{"formula": "SnPdTh", "sg": "#216", "xc": "r²SCAN", "E_form [eV/atom]": -0.96}
{"formula": "PbSnSSe", "sg": "#160", "xc": "PBE", "E_form [eV/atom]": -0.47}
{"formula": "Al3PAs2", "sg": "P3m1", "xc": "PET-OMAD-S (machine-learned potential)", "Hill shear modulus [GPa]": 37.15, "E_Hill [GPa]": 95.12, "C11 [GPa]": 130.0, "C12 [GPa]": 48.07, "C13 [GPa]": 38.72, "C33 [GPa]": 138.2}
{"formula": "SnHfGe4Si2O16", "sg": "#12", "xc": "PBEsol", "harmonic average of the effective mass of holes over crystal directions [m_0]": 1.497}
{"formula": "Cd3MnO4", "sg": "Pm-3m", "case": "-3% uniaxial strain along [001]", "xc": "PET-OMat-S (machine-learned potential)", "V/N [Å³ per atom]": 13.1}
{"formula": "ZrSiO4", "sg": "#13", "case": "at 1.5 gigapascals", "expt.": "ZrSiO4 (amorphous) at ambient pressure: band gap 6.0 eV", "xc": "PBE0@PBE", "computed energy gap [eV]": 6.21}
{"formula": "SnInAg2", "sg": "#187", "xc": "LDA", "V/N [Å³ per atom]": 20.0}
{"formula": "L10 GaTi", "case": "+2.4% (001) biaxial strain", "xc": "SCAN", "V/N [Å³ per atom]": 15.8}
{"formula": "ZrSe2", "sg": "#137", "xc": "PBEsol", "remark": "without LO-TO splitting", "ω_max(Γ) [cm^-1]": 229}
{"formula": "ReMoS4", "sg": "#187", "xc": "LDA", "remark": "doubtful: it includes the strain energy of another functional's geometry", "E_form [eV/atom]": -0.76}
{"formula": "GeSiCSn", "sg": "#8", "case": "-1.5% (001) biaxial strain", "xc": "PBE", "a-axis length [Å]": 13.31, "lattice constant b [Å]": 3.745, "unit cell dimension c [Å]": 6.539, "ρ_calc [g/cm^3]": 5.221, "average nearest-neighbour interatomic distance [Å]": 2.113, "min. Si–1NN distance [Å]": 1.924}
{"formula": "AlY3N4", "sg": "#166", "xc": "B3LYP+D3(BJ)-ATM", "computed Eg^dir [eV]": 2.689}